intermetallic Ga2Al3 (C2/m), zinc-on-gallium substitution, 1 in 16
functional: PBE
substitution energy: 0.04 eV

Ti2C (I41/amd), O substituting for C, 1 in 8
functional: RPBE
remark: doubtful: it includes the strain energy of another functional's geometry
substitution energy: -2.89 eV

SnSi2Ge3 (P3m1), bismuth-on-tin substitution, 1 in 4
functional: PBE
remark: doubtful
substitution energy: 0.86 eV

sudburyite (PdSb), platinum-on-palladium substitution, 1 in 16
functional: PBEsol
substitution energy: 0.07 eV

TiSn3S4Se4 (Cm), phosphorus-on-sulfur substitution (site 2 of 3), 1 in 8
functional: LDA
remark: doubtful: it includes the strain energy of another functional's geometry
substitution energy: 1.85 eV

barium lanthanum niobium oxide (Ba2LaNbO6) (C2/m), fluorine-on-oxygen substitution (3-fold site), 1 in 18
functional: PBEsol
substitution energy: 0.11 eV

ZrSn2SSe5 (P3m1), bismuth-on-tin substitution (site 2 of 2), 1 in 8
functional: PET-OMat-S+D3(BJ) (machine-learned potential)
substitution energy: 0.93 eV

cesium manganese phosphide (CsMn2P2) (I4/mmm), potassium-on-cesium substitution, 1 in 5
functional: SevenNet-0 (machine-learned potential)
substitution energy: 0.02 eV